[r2SCAN+rVV10] polar o-phase (Pca21) ZrO2 (011) film with 8 layers of metal ions and vacuum on both sides, polar axis c, with 1 × (Cl⁻ added on the positive face and H⁺ added on the negative face) per 38 Å² cell (remark: not checked against measurements): mean cation q_Bader (cation layer 1 from the +P face) = 2.60 e, mean cation q_Bader (cation layer 2 from the +P face) = 2.66 e, mean cation q_Bader (cation layer 3 from the +P face) = 2.68 e, mean cation q_Bader (cation layer 4 from the +P face) = 2.67 e, mean cation q_Bader (cation layer 5 from the +P face) = 2.68 e, mean cation q_Bader (cation layer 6 from the +P face) = 2.68 e
[r2SCAN+rVV10] substrate-free HfO2 film 3 cation layers thick, cut parallel to the (011) plane of the non-polar Pbcn crystal, indexed on a 4.9 × 5.7 × 5.2 Å cell, bare (remark: not checked against measurements; the film left that phase as it relaxed, and what it became depends on the search): mean cation q_Bader (cation layer 1 from the surface, two-face average) = 2.54 e, mean cation q_Bader (cation layer 2 from the surface, two-face average) = 2.61 e
[r2SCAN+rVV10] polar o-phase (Pca21) Hf0.5Zr0.5O2 (011) film with 8 layers of metal ions and vacuum on both sides, polar axis c, Hf and Zr in alternate planes, with 1 × (OH⁻ added on the positive face and H⁺ added on the negative face) per 37 Å² cell (remark: not checked against measurements): mean cation q_Bader (cation layer 1 from the +P face) = 2.62 e, mean cation q_Bader (cation layer 2 from the +P face) = 2.65 e, mean cation q_Bader (cation layer 3 from the +P face) = 2.66 e, mean cation q_Bader (cation layer 4 from the +P face) = 2.67 e, mean cation q_Bader (cation layer 5 from the +P face) = 2.67 e, mean cation q_Bader (cation layer 6 from the +P face) = 2.67 e